Calculated properties

crystal & system & functional & remark & infrared intensity per cell for polarization perpendicular to the surface [km/mol] \\
\hline
α-cristobalite SiO2(101) with 4.9 single silanols per nm² & band of the torsion of OH bonded to Si (one mode per cell) at the reacting site after the step O-Ru(C5H5)* + H2O + H2O → O-Ru(OH)* + CpH + H2O (earlier: RuCp2 binds at O-H and loses Cp as CpH), 1.6 nm² cell & r²SCAN+rVV10 & not checked against measurements; the product may have lower forms & 2.9 \\